Computed values

Q: What does r2SCAN give for Sr6La2Al5Ta3O24 (R-3m)?
A: The density is 6.69 g/cm³, the energy above competing phases is 9 meV/atom and the cohesive energy is 6.64 eV/atom.

Task: estimate the r2SCAN result for tetragonal Nb$_4$N$_5$ (I4/m, No. 87).
Answer: density 7.24 g/cm³, energy above competing phases 26 meV/atom, cohesive energy 6.75 eV/atom and states at Fermi level 0.20 per eV per atom

Q: What does r2SCAN give for hexagonal AuBaSb (P6$_3$/mmc, No. 194)?
A: The density is 8.07 g/cm³, the energy above competing phases is -127 meV/atom, the cohesive energy is 3.73 eV/atom and the states at Fermi level is 0.03 per eV per atom.

Q: What does r2SCAN give for tetragonal Cu$_2$ThGe$_2$ (I4/mmm, No. 139)?
A: The density is 9.56 g/cm³, the energy above competing phases is -48 meV/atom, the cohesive energy is 4.81 eV/atom and the states at Fermi level is 0.30 per eV per atom.

Q: What does r2SCAN give for InVO4 (Cmcm)?
A: The density is 4.69 g/cm³, the energy above competing phases is -44 meV/atom and the cohesive energy is 5.33 eV/atom.
As measured, InVO4 (phase not stated) has a density of 4.61 g/cm³ (crystalline phase).

Q: What does r2SCAN give for tetragonal ordered Mg$_{0.5}$Zn$_{0.5}$S (P$\bar{4}$m2, No. 115)?
A: The density is 3.03 g/cm³, the energy above competing phases is 29 meV/atom and the cohesive energy is 3.56 eV/atom.

Task: estimate the r2SCAN result for hexagonal Al$_3$FeTa$_2$ (P6$_3$/mmc, No. 194).
Answer: density 9.29 g/cm³, energy above competing phases -40 meV/atom, cohesive energy 5.60 eV/atom and states at Fermi level 0.36 per eV per atom

Q: What does r2SCAN give for monoclinic Zr$_3$UN$_4$ (P2/c, No. 13)?
A: The density is 9.30 g/cm³, the energy above competing phases is 38 meV/atom, the cohesive energy is 7.04 eV/atom and the states at Fermi level is 0.51 per eV per atom.

Task: estimate the r²SCAN+rVV10 result for tetragonal Mg$_2$OSe (P4/nmm, No. 129).
Answer: density 3.95 g/cm³, energy above competing phases 84 meV/atom and cohesive energy 4.46 eV/atom

Q: What does r²SCAN+U give for triclinic V$_{15}$TiO$_{24}$ (P1, No. 1)?
A: The density is 4.88 g/cm³ and the energy above competing phases is 6 meV/atom.

Task: estimate the r2SCAN result for orthorhombic SnTi$_2$CaO$_6$ (Pmn2$_1$, No. 31).
Answer: density 4.87 g/cm³, energy above competing phases 97 meV/atom and cohesive energy 6.09 eV/atom

Task: estimate the r2SCAN result for monoclinic Zn$_9$Mg$_{17}$CuO$_{27}$ (Cm, No. 8).
Answer: density 4.87 g/cm³, energy above competing phases 44 meV/atom and cohesive energy 4.68 eV/atom

Task: estimate the r2SCAN result for CsLiCl2 (P4/nmm).
Answer: density 3.07 g/cm³, energy above competing phases 7 meV/atom and cohesive energy 3.38 eV/atom

Task: estimate the r²SCAN+rVV10 result for monoclinic ZnAg$_2$SiS$_4$ (Pc, No. 7).
Answer: density 4.42 g/cm³, energy above competing phases -12 meV/atom and cohesive energy 3.73 eV/atom
Experimentally, ZnAg2SiS4 (Pc) has a density of 4.366 g/cm³ (monoclinic, calculated from X-ray cell).

Q: What does r2SCAN give for α-germanium monotelluride (R3m, No. 160)?
A: The density is 5.95 g/cm³, the energy above competing phases is 35 meV/atom and the cohesive energy is 3.10 eV/atom.
Measurements on it find a density of 6.2 g/cm³ (approximate) and a cohesive energy of 589 kJ/mol, or 3.05 eV per atom (heats of formation).

Q: What does r²SCAN+rVV10 give for 2H-molybdenum disulphide (P6$_3$/mmc, No. 194)?
A: The density is 4.86 g/cm³, the energy above competing phases is 5 meV/atom and the cohesive energy is 5.04 eV/atom.
In experiments on it, the density is 5060 kg/m³ (hexagonal, 298 K) and the cohesive energy is 5.13 eV per atom (heats of formation).

Q: What does r²SCAN+rVV10 give for monoclinic InBi$_3$Te$_6$ (Cm, No. 8)?
A: The density is 7.34 g/cm³, the energy above competing phases is 14 meV/atom and the cohesive energy is 2.82 eV/atom.

Q: What does r²SCAN+U give for MnTi7F24 (P-1)?
A: The density is 3.12 g/cm³ and the energy above competing phases is 4 meV/atom.

Task: estimate the r2SCAN result for monoclinic NpAgO$_4$ (P2$_1$/c, No. 14).
Answer: density 7.57 g/cm³, energy above competing phases 29 meV/atom and cohesive energy 5.11 eV/atom

Task: estimate the r2SCAN result for rhombohedral ordered InTe$_{0.5}$Se$_{0.5}$ (R3m, No. 160).
Answer: density 5.31 g/cm³, energy above competing phases 20 meV/atom and cohesive energy 2.96 eV/atom

Task: estimate the r2SCAN result for Ba8FeNb7O28 (Cm).
Answer: density 4.23 g/cm³, energy above competing phases 115 meV/atom and cohesive energy 6.24 eV/atom

Task: estimate the r²SCAN+rVV10 result for Bi3SbTe2 (P-3m1).
Answer: density 8.11 g/cm³, energy above competing phases 7 meV/atom, cohesive energy 2.73 eV/atom and states at Fermi level 0.03 per eV per atom

Task: estimate the r2SCAN result for monoclinic LiSb$_3$O$_8$ (C2/c, No. 15).
Answer: density 6.19 g/cm³, energy above competing phases 15 meV/atom and cohesive energy 4.30 eV/atom

Q: What does r2SCAN give for YMo16O44 (R-3)?
A: The density is 4.14 g/cm³, the energy above competing phases is -6 meV/atom, the cohesive energy is 5.80 eV/atom and the states at Fermi level is 0.16 per eV per atom.